Simulation summary

Within r2SCAN, a free-standing 2D crystal of Bi₂Sb₂SeSTe₄ (remark: doubtful: it includes the strain energy of another functional's geometry) is found to have an energy of mixing from BiSbSeTe2 and BiSbSTe2 as such sheets of -0.211 meV/atom.